First-principles data

compound, case, method, remark, result
Pnnm Pd2B(110) on P63/mmc SrIn2P2(0001), -, r²SCAN+rVV10, this method failed a lab check: work of separation, work of interfacial separation 2.35 J m⁻²
cubic ZrO2(111) (distorted by relaxation)/cubic TaN(100), -, r²SCAN+rVV10, an idealized interface; this method failed its lab check, inverse interfacial capacitance density in the optical limit -1.9 m²/F; ΔEOT (frozen ions) -0.7 Å
PtSTe/In2Se3-oct heterobilayer, -, r²SCAN+rVV10, "unreliable, as it has next to no gap", binding energy per unit area 14.71 meV/Å^2; van der Waals gap 3.554 Å; interlayer dipole step -0.358 eV
As in place of Si at the interface of C49-TiSi2(131) on Si(111), 1.3×10¹⁴ per cm², r2SCAN, an idealized interface; this method failed its lab check, "energy with respect to the main interfacial site when replacing Si in the silicon interior 1.20 eV; relative energy ΔE (Si site, Si atomic layer 6, main interface site = 0) 1.02 eV; energy difference ΔE (substitutional site in the 3rd Si atomic plane minus main interfacial site) 0.59 eV; substitutional impurity energy in the first atomic plane of silicon, referenced to the principal interfacial site 0.00 eV; ΔE (Si-substitutional, 1st atomic layer of C49-TiSi2, vs. main interface site) 0.38 eV; energy difference between X_Si in bulk C49-TiSi2 and the impurity at the main interface site (bulk minus interface) 1.28 eV"
Sr(001) in contact with SrMoO4(001) (scheelite structure), -, r²SCAN+rVV10, this method failed its lab check, work of separation (WoS) 0.86 J m⁻²; work of adhesion Wad (at most 2γ_metal) 0.84 J m⁻²; contact angle θ 0 degrees
Pt3Sn(111)/single-layer ZrS2 contact, -, r²SCAN+rVV10, -, ideal work of separation (unrelaxed) 1.046 J m⁻²; equilibrium interlayer distance deq 2.416 Å; work function Φ of the contact 5.214 eV; vacuum level change (sheet-covered minus bare surface) 0.068 eV
Pna21 MgSiN2(010) on Fm-3m CaF2(110), -, r²SCAN+rVV10, -, work of interfacial separation 1.25 J m⁻²; shortest interatomic distance across the interface 1.70 Å; dipole potential step across the interface 2.08 eV
Ag2BaSnSe4(001)/TeO2(100), -, r²SCAN+rVV10, -, work of interfacial separation 0.31 J m⁻²; shortest interatomic distance across the interface 2.38 Å; dipole potential step across the interface 0.98 eV